Calculated properties

[LAK with a full core hole on r²SCAN geometries] amorphous gallium-zinc oxide (1:5 Ga:Zn), O atom (neighbours Zn at 1.94 Å (which has 4 O), Zn at 1.95 Å (4 O), Zn at 2.00 Å (4 O), Zn at 2.16 Å (5 O)), pristine, quenched model 7, 1 eV broadening, energies calibrated against the measured ZnO peak (remark: not checked against measurements; a learned potential made the glass): peak cross-section of the O K-edge absorption (1st of 2 peaks) = 1.04 Mb, peak cross-section of the O K-edge absorption (2nd of 2 peaks) = 0.43 Mb
[r²SCAN with half a core hole] amorphous indium-gallium oxide (1:5 In:Ga), O atom (neighbours Ga at 1.89 Å (which has 4 O), Ga at 1.92 Å (4 O), Ga at 1.94 Å (4 O)), pristine, quenched model 4, 1 eV broadening, energies calibrated against the measured ZnO peak (remark: not checked against measurements; a learned potential made the glass): peak cross-section of the O K-edge absorption (1st of 2 peaks) = 1.22 Mb, peak cross-section of the O K-edge absorption (2nd of 2 peaks) = 1.09 Mb
[r²SCAN with half a core hole] amorphous InGaZnO4 quenched at 270 K/ps, O atom (neighbours Ga at 1.92 Å (which has 5 O), Zn at 1.98 Å (5 O), In at 2.08 Å (6 O)), pristine, quenched model 8, 1 eV broadening, energies calibrated against the measured ZnO peak (remark: not checked against measurements; a learned potential made the glass): peak cross-section of the O K-edge absorption (1st of 4 peaks) = 0.84 Mb, peak cross-section of the O K-edge absorption (2nd of 4 peaks) = 0.92 Mb, peak cross-section of the O K-edge absorption (3rd of 4 peaks) = 0.99 Mb, peak cross-section of the O K-edge absorption (4th of 4 peaks) = 0.85 Mb
[r²SCAN with half a core hole] amorphous indium-gallium oxide (1:1 In:Ga), O atom (neighbours Ga at 1.89 Å (which has 5 O), Ga at 1.89 Å (4 O), In at 2.10 Å (5 O)), pristine, quenched model 6, 1 eV broadening, energies calibrated against the measured ZnO peak (remark: not checked against measurements; a learned potential made the glass): peak cross-section of the O K-edge absorption (1st of 2 peaks) = 1.05 Mb, peak cross-section of the O K-edge absorption (2nd of 2 peaks) = 1.15 Mb
[r²SCAN with half a core hole] a-In–Ga–Zn–O with cation ratio In:Ga:Zn = 1:4:1, O atom (of a hydroxyl; neighbours Ga at 2.03 Å (which has 5 O), In at 2.22 Å (6 O), In at 2.23 Å (5 O); H at 0.963 Å; 0.96 Å from the defect) at interstitial H (charge +1; as a hydroxyl; nearest metals Zn at 2.4 Å, Ga at 2.5 Å, Ga at 2.5 Å, In at 2.7 Å and In at 2.8 Å), broadened by 1 eV, energy scale aligned to the experimental peak of ZnO (remark: not checked against measurements; a learned potential made the glass): peak cross-section of the O K-edge absorption (1st of 3 peaks) = 1.14 Mb, peak cross-section of the O K-edge absorption (2nd of 3 peaks) = 1.03 Mb, peak cross-section of the O K-edge absorption (3rd of 3 peaks) = 0.77 Mb
[r²SCAN with a full core hole] a-In–Ga–Zn–O with cation ratio In:Ga:Zn = 2:1:3, O atom (of a hydroxyl; neighbours Ga at 2.00 Å (which has 5 O), Zn at 2.04 Å (4 O), In at 2.35 Å (6 O); H at 0.974 Å; 0.97 Å from the defect) at interstitial H (charge +1; as a hydroxyl; nearest metals Ga at 2.4 Å, In at 2.5 Å, Zn at 2.6 Å, Zn at 2.7 Å and In at 3.2 Å), broadened by 1 eV, energy scale aligned to the experimental peak of ZnO (remark: not checked against measurements; a learned potential made the glass; includes a lasting rearrangement of the glass): peak cross-section of the O K-edge absorption (1st of 3 peaks) = 1.19 Mb, peak cross-section of the O K-edge absorption (2nd of 3 peaks) = 0.86 Mb, peak cross-section of the O K-edge absorption (3rd of 3 peaks) = 0.77 Mb
[LAK with a full core hole on r²SCAN geometries] amorphous gallium-zinc oxide (5:1 Ga:Zn), O atom (neighbours Ga at 1.91 Å (which has 4 O), Zn at 2.03 Å (4 O), Ga at 2.13 Å (5 O), Ga at 2.21 Å (5 O); 3.1 Å from the defect) at an O vacancy (charge +2; the missing O was bonded to 2 Ga and 1 Zn; nearest metals Zn at 2.2 Å, Ga at 2.4 Å, Ga at 2.9 Å, Zn at 3.3 Å and Ga at 3.3 Å), broadened by 1 eV, energy scale aligned to the experimental peak of ZnO (remark: not checked against measurements; a learned potential made the glass; includes a lasting rearrangement of the glass): peak cross-section of the O K-edge absorption (1st of 3 peaks) = 1.52 Mb, peak cross-section of the O K-edge absorption (2nd of 3 peaks) = 0.65 Mb, peak cross-section of the O K-edge absorption (3rd of 3 peaks) = 0.64 Mb
[r²SCAN with half a core hole] amorphous In-Ga-Zn oxide (In:Ga:Zn = 5:1:6), O atom (neighbours Zn at 2.19 Å (which has 6 O), In at 2.19 Å (6 O), In at 2.22 Å (6 O), In at 2.27 Å (6 O)), defect-free, quenched sample 7, 1 eV broadening, energy scale calibrated to ZnO's measured peak (remark: not checked against measurements; a learned potential made the glass): peak cross-section of the O K-edge absorption (1st of 2 peaks) = 1.09 Mb, peak cross-section of the O K-edge absorption (2nd of 2 peaks) = 1.09 Mb
[LAK with a full core hole on r²SCAN geometries] amorphous In-Zn oxide (In:Zn = 5:1), O atom (neighbours In at 2.05 Å (which has 5 O), In at 2.14 Å (6 O), In at 2.20 Å (6 O)), defect-free, quenched sample 5, 1 eV broadening, energy scale calibrated to ZnO's measured peak (remark: not checked against measurements; a learned potential made the glass): peak cross-section of the O K-edge absorption (1st of 3 peaks) = 0.86 Mb, peak cross-section of the O K-edge absorption (2nd of 3 peaks) = 0.73 Mb, peak cross-section of the O K-edge absorption (3rd of 3 peaks) = 0.57 Mb
[r²SCAN with half a core hole] amorphous indium-gallium oxide (1:2 In:Ga), O atom (neighbours Ga at 1.86 Å (which has 4 O), Ga at 1.86 Å (4 O), In at 2.19 Å (5 O); 3.72 Å from the defect) at an O vacancy (charge 0; the missing O was bonded to 1 In and 2 Ga; nearest metals Ga at 1.6 Å, In at 1.7 Å, Ga at 1.9 Å, Ga at 3.0 Å and Ga at 3.4 Å), broadened by 1 eV, energy scale aligned to the experimental peak of ZnO (remark: not checked against measurements; a learned potential made the glass): peak cross-section of the O K-edge absorption (1st of 5 peaks) = 0.93 Mb, peak cross-section of the O K-edge absorption (2nd of 5 peaks) = 0.97 Mb, peak cross-section of the O K-edge absorption (3rd of 5 peaks) = 1.17 Mb, peak cross-section of the O K-edge absorption (4th of 5 peaks) = 0.64 Mb, peak cross-section of the O K-edge absorption (5th of 5 peaks) = 0.53 Mb
[LAK with a full core hole on r²SCAN geometries] amorphous indium-zinc oxide (1:5 In:Zn), O atom (of a hydroxyl; neighbours Zn at 1.99 Å (which has 5 O), Zn at 2.03 Å (4 O), Zn at 2.15 Å (5 O); H at 0.967 Å; 0.97 Å from the defect) at interstitial H (charge +1; as a hydroxyl; nearest metals Zn at 2.2 Å, Zn at 2.3 Å, Zn at 2.5 Å, Zn at 2.8 Å and Zn at 2.9 Å), broadened by 1 eV, energy scale aligned to the experimental peak of ZnO (remark: not checked against measurements; a learned potential made the glass): peak cross-section of the O K-edge absorption (1st of 5 peaks) = 0.60 Mb, peak cross-section of the O K-edge absorption (2nd of 5 peaks) = 0.83 Mb, peak cross-section of the O K-edge absorption (3rd of 5 peaks) = 1.12 Mb, peak cross-section of the O K-edge absorption (4th of 5 peaks) = 0.60 Mb, peak cross-section of the O K-edge absorption (5th of 5 peaks) = 0.47 Mb
[LAK with a full core hole on r²SCAN geometries] amorphous gallium-zinc oxide (1:2 Ga:Zn), O atom (neighbours Ga at 1.92 Å (which has 4 O), Zn at 1.99 Å (4 O), Zn at 2.00 Å (4 O), Zn at 2.01 Å (4 O)), pristine, quenched model 7, 1 eV broadening, energies calibrated against the measured ZnO peak (remark: not checked against measurements; a learned potential made the glass): peak cross-section of the O K-edge absorption (1st of 4 peaks) = 1.05 Mb, peak cross-section of the O K-edge absorption (2nd of 4 peaks) = 0.83 Mb, peak cross-section of the O K-edge absorption (3rd of 4 peaks) = 0.69 Mb, peak cross-section of the O K-edge absorption (4th of 4 peaks) = 0.39 Mb
[r²SCAN with half a core hole] non-crystalline In2O3, O atom (neighbours In at 2.12 Å (which has 6 O), In at 2.15 Å (6 O), In at 2.21 Å (6 O)), pristine, quenched model 5, 1 eV broadening, energies calibrated against the measured ZnO peak (remark: not checked against measurements; a learned potential made the glass): peak cross-section of the O K-edge absorption (1st of 2 peaks) = 1.38 Mb, peak cross-section of the O K-edge absorption (2nd of 2 peaks) = 0.88 Mb
[r²SCAN with a full core hole] amorphous In-Ga-Zn oxide (In:Ga:Zn = 2:3:1), O atom (of a hydroxyl; neighbours Zn at 2.02 Å (which has 4 O), In at 2.19 Å (6 O), In at 2.25 Å (6 O); H at 1.017 Å; 1.02 Å from the defect) at interstitial H (charge +1; as a hydroxyl; nearest metals Ga at 2.5 Å, In at 2.6 Å, Zn at 2.7 Å, In at 2.8 Å and Ga at 2.8 Å), 1 eV broadening, energy scale calibrated to ZnO's measured peak (remark: not checked against measurements; a learned potential made the glass): peak cross-section of the O K-edge absorption (1st of 2 peaks) = 0.93 Mb, peak cross-section of the O K-edge absorption (2nd of 2 peaks) = 1.31 Mb
[r²SCAN with a full core hole] amorphous In-Ga oxide (In:Ga = 2:1), O atom (of a hydroxyl; neighbours In at 2.23 Å (which has 6 O), In at 2.26 Å (5 O); H at 0.971 Å; 0.97 Å from the defect) at interstitial H (charge +1; as a hydroxyl; nearest metals In at 2.6 Å, In at 2.6 Å, In at 2.8 Å, Ga at 2.8 Å and Ga at 3.0 Å), 1 eV broadening, energy scale calibrated to ZnO's measured peak (remark: not checked against measurements; a learned potential made the glass): peak cross-section of the O K-edge absorption (1st of 3 peaks) = 1.24 Mb, peak cross-section of the O K-edge absorption (2nd of 3 peaks) = 1.20 Mb, peak cross-section of the O K-edge absorption (3rd of 3 peaks) = 0.38 Mb
[r²SCAN with a full core hole] a-In–Ga–Zn–O with cation ratio In:Ga:Zn = 2:1:1, O atom (neighbours Ga at 1.93 Å (which has 5 O), Zn at 1.98 Å (4 O), In at 2.25 Å (5 O), In at 2.37 Å (5 O); 2.55 Å from the defect) at an O vacancy (charge 0; the missing O was bonded to 1 In, 1 Ga and 1 Zn; nearest metals Ga at 1.4 Å, In at 1.8 Å, Zn at 2.0 Å, In at 3.6 Å and In at 3.8 Å), broadened by 1 eV, energy scale aligned to the experimental peak of ZnO (remark: not checked against measurements; a learned potential made the glass): peak cross-section of the O K-edge absorption (1st of 4 peaks) = 0.98 Mb, peak cross-section of the O K-edge absorption (2nd of 4 peaks) = 0.86 Mb, peak cross-section of the O K-edge absorption (3rd of 4 peaks) = 0.56 Mb, peak cross-section of the O K-edge absorption (4th of 4 peaks) = 0.50 Mb